With r²SCAN+rVV10, we obtain for HF adsorbate on a clean amorphous HfO2 substrate (not dissociated, surface concentration 0.84E14 cm-2) (remark: one small patch, and a learned potential made the glass; at best metastable, as a reacted form is lower in r2SCAN+rVV10) a deformation energy of the substrate of 0.42 eV, an E_def(adsorbate) of 0.22 eV, an interaction energy of the deformed adsorbate and surface of -1.49 eV, a nonlocal dispersion contribution to the adsorption energy of -0.15 eV, a ΔZPE of adsorption of 0.05 eV and a highest harmonic wavenumber of the adsorbate of 2204 cm⁻¹.
Calculations on ZrCl4/Si(111):H, with each top-layer Si bonded to a single H (not dissociated, surface concentration 0.87E14 cm-2) with r²SCAN+rVV10 yield a deformation energy of the substrate of 0.01 eV, an E_def(adsorbate) of 0.05 eV, an interaction energy of the deformed adsorbate and surface of -0.42 eV, a nonlocal dispersion contribution to the adsorption energy of -0.29 eV, a ΔZPE of adsorption of 0.01 eV and a highest harmonic wavenumber of the adsorbate of 415 cm⁻¹.
Calculations on Sn(tBu)(NMe2)3 adsorbed on hydroxylated α-Al2O3(0001), with 15.3 bridging OH per nm² (coverage 0.73 per nm², intact) with r²SCAN+rVV10 yield a deformation energy of the substrate of 0.06 eV, an E_def(adsorbate) of 0.18 eV, an interaction energy of the deformed adsorbate and surface of -1.32 eV and a nonlocal dispersion contribution to the adsorption energy of -0.71 eV.
Calculations on SiH3(NiPr2) adsorbate on an unpassivated Si0.5Ge0.5(100) substrate, p(2×2) buckled-dimer reconstruction (not dissociated, surface concentration 0.82E14 cm-2) with r²SCAN+rVV10 (remark: one random arrangement of the alloy) yield a deformation energy of the substrate of 0.11 eV, an E_def(adsorbate) of 0.25 eV, an interaction energy of the deformed adsorbate and surface of -1.48 eV and a nonlocal dispersion contribution to the adsorption energy of -0.44 eV.
Calculations on SiMe2Cl2 adsorbed on bare Ge(100), with buckled dimers (p(2×2)) (not dissociated, surface concentration 0.78E14 cm-2) with r²SCAN+rVV10 (remark: at best metastable, as a reacted form is lower in r2SCAN+rVV10) yield a deformation energy of the substrate of 0.03 eV, an E_def(adsorbate) of 0.03 eV, an interaction energy of the deformed adsorbate and surface of -0.61 eV and a nonlocal dispersion contribution to the adsorption energy of -0.31 eV.
Calculations on H2O2/r-TiO2(110) (clean) (not dissociated, surface concentration 0.87E14 cm-2) with r²SCAN+rVV10 yield a deformation energy of the substrate of 0.26 eV, an E_def(adsorbate) of 0.08 eV, an interaction energy of the deformed adsorbate and surface of -1.58 eV, a nonlocal dispersion contribution to the adsorption energy of -0.22 eV, a ΔZPE of adsorption of 0.06 eV and a highest harmonic wavenumber of the adsorbate of 3732 cm⁻¹.
Calculations on AlCl3 on substrate-free monolayer h-BN (not dissociated, surface concentration 0.74E14 cm-2) with r²SCAN+rVV10 yield a deformation energy of the substrate of 0.45 eV, an E_def(adsorbate) of 0.50 eV, an interaction energy of the deformed adsorbate and surface of -1.77 eV, a nonlocal dispersion contribution to the adsorption energy of -0.31 eV, a ΔZPE of adsorption of 0.03 eV and a highest harmonic wavenumber of the adsorbate of 554 cm⁻¹.
Calculations on C5Me5H adsorbed on bare Cu(111) (not dissociated, surface concentration 1.14E14 cm-2) with r²SCAN+rVV10 yield a deformation energy of the substrate of 0.02 eV, an E_def(adsorbate) of 0.07 eV, an interaction energy of the deformed adsorbate and surface of -1.26 eV and a nonlocal dispersion contribution to the adsorption energy of -0.77 eV.
With r²SCAN+rVV10, we obtain for AlMe2Cl adsorbed on GaN(10-10), with one NH2 on each top Ga and one H on each top N (coverage 1.01 per nm², intact) a deformation energy of the substrate of 0.51 eV, an E_def(adsorbate) of 0.57 eV, an interaction energy of the deformed adsorbate and surface of -3.06 eV and a nonlocal dispersion contribution to the adsorption energy of -0.37 eV.
Calculations on atomic S adsorbed on Ir(111), with a quarter layer of O in fcc hollows (2×2) (coverage of 0.98 × 10¹⁴ cm⁻²) with r²SCAN+rVV10 yield a deformation energy of the substrate of 0.29 eV, an interaction energy of the deformed adsorbate and surface of -5.29 eV, a nonlocal dispersion contribution to the adsorption energy of -0.24 eV, a ΔZPE of adsorption of 0.06 eV and a highest harmonic wavenumber of the adsorbate of 392 cm⁻¹.
With r²SCAN+rVV10, we obtain for the NO adsorption complex on fully NH-terminated TiN(111), the NH sitting in the following N layer positions (not dissociated, surface concentration 1.08E14 cm-2) (remark: an idealized termination; a bond of the surface opens) a deformation energy of the substrate of 3.18 eV, an E_def(adsorbate) of 1.16 eV, an interaction energy of the deformed adsorbate and surface of -4.79 eV, a nonlocal dispersion contribution to the adsorption energy of -0.01 eV, a ΔZPE of adsorption of 0.03 eV and a highest harmonic wavenumber of the adsorbate of 1135 cm⁻¹.
With r²SCAN+rVV10, we obtain for atomic O adsorbed on amorphous SiO2 with 4.1 Si-CH3 per nm² (coverage of 0.69 × 10¹⁴ cm⁻²) (remark: one small patch, and a learned potential made the glass; at best metastable, as a reacted form is lower in r2SCAN+rVV10; a bond of the surface opens) a deformation energy of the substrate of 3.35 eV, an interaction energy of the deformed adsorbate and surface of -5.06 eV, a nonlocal dispersion contribution to the adsorption energy of -0.08 eV, a ΔZPE of adsorption of 0.10 eV and a highest harmonic wavenumber of the adsorbate of 970 cm⁻¹.
Calculations on CoCp(CO)2 adsorbed on Ru(0001), with a full layer of H in fcc hollows (coverage 0.99 per nm², intact) with r²SCAN+rVV10 yield a deformation energy of the substrate of 0.00 eV, an E_def(adsorbate) of 0.01 eV, an interaction energy of the deformed adsorbate and surface of -0.65 eV and a nonlocal dispersion contribution to the adsorption energy of -0.50 eV.
Calculations on EtSH adsorbed on hydroxylated bixbyite In2O3(111), with 3.4 bridging OH per nm² (not dissociated, surface concentration 0.56E14 cm-2) with r²SCAN+rVV10 (remark: at best metastable, as a reacted form is lower in r2SCAN+rVV10) yield a deformation energy of the substrate of 0.12 eV, an E_def(adsorbate) of 0.01 eV, an interaction energy of the deformed adsorbate and surface of -0.97 eV and a nonlocal dispersion contribution to the adsorption energy of -0.32 eV.
Calculations on ZnCl2 adsorbate on a clean amorphous InGaZnO4 substrate (not dissociated, surface concentration 0.86E14 cm-2) with r²SCAN+rVV10 (remark: one small patch, and a learned potential made the glass) yield a deformation energy of the substrate of 0.83 eV, an E_def(adsorbate) of 1.97 eV, an interaction energy of the deformed adsorbate and surface of -5.79 eV, a nonlocal dispersion contribution to the adsorption energy of -0.38 eV, a ΔZPE of adsorption of 0.03 eV and a highest harmonic wavenumber of the adsorbate of 381 cm⁻¹.
With r²SCAN+rVV10, we obtain for benzene adsorbed on bare θ-TaN(0001), ending in Ta (not dissociated, surface concentration 1.12E14 cm-2) (remark: the surface is metastable, as it has a lower form) a deformation energy of the substrate of 0.23 eV, an E_def(adsorbate) of 5.96 eV, an interaction energy of the deformed adsorbate and surface of -10.18 eV and a nonlocal dispersion contribution to the adsorption energy of -0.77 eV.